[SCAN] AgCl, (001)-oriented film, ≈11 Å thick, Ag → Cu substitution at the outermost Ag sites: ionization potential (IP) = 5.38 eV
[vdW-DF2] MoSSe in Imm2, isolated sheet, 1-layer-thick film: ionization potential (IP) = 5.79 eV
[r²SCAN+D4] Bi5SbTe9 in Cm, isolated sheet, 1-layer-thick film: ionization potential (IP) = 5.42 eV
[DFT-r2SCAN] SnGePBr, sheet: ionization potential (IP) = 5.51 eV
[DFT (LDA)] InGaSbAs in P3m1, (11-20) surface, 6.4 Å thick layer: ionization potential (IP) = 5.04 eV
[DFT (LDA)] Sn3SSe5 in Cm, isolated sheet, 1-layer-thick film (remark: doubtful): ionization potential (IP) = 6.15 eV
[DFT-PBE] Ag2S in Cmcm, (100) surface, 4.6 Å thick layer: ionization potential (IP) = 5.61 eV
[HSE06@PBE] PbSnS2, isolated sheet: ionization potential (IP) = 4.79 eV